adsorbate-free Cu(111) surface, ordered monolayer of the carboxylic acid C13H23F3O2 (R-COOH → RCOO* + ½ H2, R = 12,12,12-trifluorododecyl), 3.64 molecules per nm², 1 per cell | BEEF-vdW on rev-vdW-DF2 geometries (remark: this kind of calculation missed its lab check; such changes were mostly too negative) | work function shift relative to the uncoated surface -0.01 eV